Simulation summary

compound; case; functional; remark; result
pristine Mo(110); "reaction Hf(OiPr)4 → C12H27HfO4* + H* (by C-H scission; Hf(OiPr)4 = tetraisopropoxohafnium), lateral cell area: 1.54 nm²"; r2SCAN+rVV10; -; "Bader partial charge on the reacting Mo atom in the transition-state structure 0.22 e; Bader partial charge on the reacting C atom in the transition-state structure -0.23 e; Bader partial charge on the reacting H atom in the transition-state structure -0.18 e"
m-HfO₂ (010) slab in vacuum (P21/c, 6 cation layers); 1 HF adsorbed on each surface per 26 Å² cell; one-shot HSE06 on r2SCAN+rVV10 orbitals and geometries; "not checked against measurements; sensitive to the arrangement of H; the k-mesh can miss a band edge"; average bulk-based EA of the two surfaces 2.85 eV